Compound	System	Method	Remark	Result
hydrolysis of the Si–O bond in the SiO₂ cluster model Si(OH)₂F-OSiH₃ by H2O in aqueous solution	no further explicit waters, etchant at 1 mol/L, associative path	r2SCAN-D4/SMD//B3LYP-D4	this method missed its lab check; the change with temperature is unreliable	log₁₀(k_TST/s⁻¹) per bond (pure H₂O, 80 °C) -5.3; log₁₀(k_TST/s⁻¹) per bond (pure H₂O, 160 °C) -2.9
aqueous-phase oxidation of Al(OH)₂(H₂O)-NH₂ (a model cluster for AlN) with Br₂ at the Al-N bond	1 M etchant, +3 explicit H2O, multi-step oxidation	ωB97M-V/C-PCM//B3LYP-D4	this method missed its lab check; the change with temperature is unreliable; the metal has fewer neighbors than in many solids, so may react far more easily than its film; the metal may hold too few waters; ωB97M-V's barriers on metals are below measured ones	per-bond log10 TST rate (rate in s⁻¹) for 1 M etchant at T = 80 °C -2.4
the aqueous cleavage of the Si-N bond of Si(OH)3-NHSi(CH3)3 (a cluster model of SiCN) by water (helped by H3PO4)	3 further explicit waters, etchant at 1 mol/L, associative path	PBE0-D3(BJ)/SMD//B3LYP-D4	this method missed its lab check; the change with temperature is unreliable; ωB97M-V's Si-N barriers are far below those from measured etch rates	per-bond log10 TST rate (rate in s⁻¹) for 1 M etchant at T = 80 °C 6.3; per-bond log10 TST rate (rate in s⁻¹) for 1 M etchant at T = 160 °C 5.8
aqueous HO₂⁻ oxidation of Si-C in Si(OH)F₂-CH₃, a cluster model for low-k organosilicate glass	1 M etchant, +3 explicit H2O, multi-step oxidation	PBE0-D3(BJ)/SMD//B3LYP-D4	this method missed its lab check; the change with temperature is unreliable	per-bond log10 TST rate (rate in s⁻¹) for 1 M etchant at T = 80 °C -2.1
water-mediated scission of the Si-Si σ bond in SiH₃-SiH₃ in the aqueous phase (silicon cluster model)	1 additional explicit water molecule(s), neat water, direct mechanism without adduct	PBE0-D3(BJ)/SMD//B3LYP-D4	this method missed its lab check; the change with temperature is unreliable	log₁₀(k_TST/s⁻¹) per bond (pure H₂O, 80 °C) -10.6; log₁₀(k_TST/s⁻¹) per bond (pure H₂O, 160 °C) -7.4